Calculated properties

HfZrAu (space group P4/mmm)
functional: r²SCAN
C11: 210 GPa
C12: 80.1 GPa
C13: 115 GPa
C33: 175 GPa
C44: 77.4 GPa
C66: 46.0 GPa

triclinic I3KP (space group P-1)
functional: r2SCAN+rVV10
mean K Bader volume: 23.0 Å³
mean P Bader volume: 22.6 Å³
mean I Bader volume: 51.1 Å³

rhombohedral Al2GaSc4Zn (space group R-3m)
functional: r²SCAN
free-carrier plasma energy without interband screening: 3.52 eV
lowest unscreened intraband plasma energy over electric-field directions: 3.36 eV
first (lowest) plasmon energy: 14.16 eV
plasmonic quality factor −ε1/ε2 at 633 nm: 0.03
solar absorptance of an opaque sample: 45 %
visible light transmittance of a 10 nm film: 19 %

monoclinic C4H10N2O (space group P21/c)
functional: r2SCAN with spin–orbit coupling
valence-band spin splitting Δv: 0.00 meV
k-linear spin-splitting coefficient of the valence band: 0.00 eV Å
SOC-induced conduction-band spin splitting: 0.00 meV
spin-splitting coefficient α for conduction electrons: 0.00 eV Å

Sc(O2)(PO4) (space group P21/c)
functional: r²SCAN
modulus of rigidity (G): 15.8 GPa
Young's modulus: 43.5 GPa
Poisson's ratio: 0.38
volumetric mass density: 2.11 g/cm3
bulk modulus (K): 59.0 GPa
universal anisotropic index: 0.17

orthorhombic B2CaSe6 (space group Cmce)
functional: r2SCAN+rVV10
distance between the nearest boron and selenium atoms: 2.02 Å
distance between the nearest calcium and selenium atoms: 3.03 Å

triclinic Cu2FeO24P6Ti3 (space group P1)
functional: r2SCAN+U
volume per atom: 12.3 Å³ per atom

monoclinic Ag2AuCa (space group P21/c)
functional: r²SCAN
density of states at the Fermi level: 0.32 per eV per atom